Simulation summary

2H-SiC in P63mc, -1% uniaxial strain along [0001]; HSE06@PBE; computed smallest direct gap: 5.008 eV [lab value: unstrained SiC (3C, F-43m): smallest direct gap 6.0 eV (298 K)]
Rh1 Ru1 in C2, +1% biaxial strain in the (010) plane; revTPSS; density of states within about 0.2 eV of the Fermi level: 0.994 states/eV per atom